DFT results

crystal & space group & method & volume per atom [Å³/atom] \\
\hline
CPd2Ta2 & P-3m1, trigonal & DFT (r2SCAN) & 14.5 \\
Ir9LaO30Rb10 & R-3m, rhombohedral & DFT (r2SCAN) & 16.6 \\